Computed values

DFT-LDA gives orthorhombic Mg2Zn3Se4Te [Imm2] a harmonic mean of the directional hole effective masses of 0.644 mₑ. r2SCAN+rVV10 predicts that Ge3SeTe2 [P3m1] has a harmonic mean of the directional hole effective masses of 0.214 mₑ, a Hill shear modulus of 27.02 GPa, a Hill-averaged Young's modulus of 65.55 GPa, an elastic constant C11 of 102.7 GPa and an elastic constant C12 of 23.76 GPa. vdW-DF-cx predicts that orthorhombic yttrium scandium indium nitride YSc3In2N6 [Amm2] (-3.6% biaxial strain in the (001) plane) has a harmonic mean of the directional hole effective masses of 0.514 mₑ. rVV10 predicts that C8H6Te2 [P21/c] (remark: doubtful) has a harmonic mean of the directional hole effective masses of 1.041 mₑ. SCAN predicts that monoclinic potassium sodium bromide K2Na3Br5 [C2/m] (remark: doubtful) has a harmonic mean of the directional hole effective masses of 1.377 mₑ. DFT (r2SCAN) gives tetragonal silver copper sulfide Ag3CuS2 [I41/a] (-1.6% biaxial strain in the (001) plane) a harmonic mean of the directional hole effective masses of 0.675 mₑ, a median optical transition energy E_med of 4.061 eV, a strain energy of 1.057 meV atom⁻¹ and a ⟨σ∥⟩ (tension positive) of -0.441 GPa. DFT-LDA predicts that monoclinic In2Se3S2 [Cm] (remark: doubtful) has a harmonic mean of the directional hole effective masses of 0.531 mₑ. DFT (r2SCAN) gives AgCNSe [Pnnm] (-2.4% biaxial strain in the (010) plane) a harmonic mean of the directional hole effective masses of 0.749 mₑ, a strain energy of 3.038 meV atom⁻¹ and a ⟨σ∥⟩ (tension positive) of -0.827 GPa. DFT-LDA predicts that trigonal platinum niobium sulfide Pt3Nb2S8 [P-3m1] (remark: doubtful) has a harmonic mean of the directional hole effective masses of 1.856 mₑ. DFT (r2SCAN) predicts that LaHfSbO6 [P312] (remark: doubtful) has a harmonic mean of the directional hole effective masses of 3.428 mₑ. r2SCAN+rVV10 predicts that CdMg3Se2Te2 [R3m] has a harmonic mean of the directional hole effective masses of 0.493 mₑ. BLYP gives orthorhombic barium strontium hafnium sulfide BaSrHfS4 [Cmmm] (+1% biaxial strain in the (001) plane, other dimensions held) (remark: doubtful) a harmonic mean of the directional hole effective masses of 0.885 mₑ. MGGAC gives orthorhombic sodium silver oxide NaAgO2 [Pmmm] a harmonic mean of the directional hole effective masses of 1.865 mₑ. DFT (r2SCAN) gives tetragonal Rb2GeClBr5 [I4mm] (+2.4% biaxial strain in the (001) plane, other dimensions held) (remark: doubtful) a harmonic mean of the directional hole effective masses of 1.354 mₑ. DFT (r2SCAN) predicts that PbZn7O8 [P3m1] has a harmonic mean of the directional hole effective masses of 2.615 mₑ. DFT (PBEsol) predicts that tetragonal silver indium aluminum selenide Ag3InAl2Se6 [I-4] (at 4 GPa) has a harmonic mean of the directional hole effective masses of 0.289 mₑ. DFT (PBEsol) predicts that Ag2CuPO4 [P1] (-0.8% uniaxial strain along [001]) has a harmonic mean of the directional hole effective masses of 2.319 mₑ, a strain energy of 0.207 meV atom⁻¹ and a σ_uniaxial (tensile > 0) of -0.517 GPa. r2SCAN+D3(BJ) gives monoclinic C4H7BrINS2 [Cc] (-4.5% uniaxial strain along [100]) a harmonic mean of the directional hole effective masses of 2.063 mₑ. r2SCAN+D3(BJ) gives P2O3 [P21/m] (remark: doubtful) a harmonic mean of the directional hole effective masses of 2.894 mₑ. r2SCAN+D3(BJ)-ATM predicts that monoclinic C4H2N4S4 [C2/c] (at 1.5 GPa) (remark: doubtful) has a harmonic mean of the directional hole effective masses of 2.712 mₑ. SCAN+rVV10 predicts that monoclinic Sr6TeS4Se [C2/m] has a harmonic mean of the directional hole effective masses of 0.541 mₑ. optB88-vdW predicts that tetragonal CsRb2PO4 [I-42m] (remark: doubtful) has a harmonic mean of the directional hole effective masses of 4.199 mₑ. SCAN gives trigonal Cd2PbSe2Te [P3m1] a harmonic mean of the directional hole effective masses of 0.430 mₑ and a median optical transition energy E_med of 3.965 eV. mBEEF predicts that InAlPSb [P-4m2] has a harmonic mean of the directional hole effective masses of 0.190 mₑ.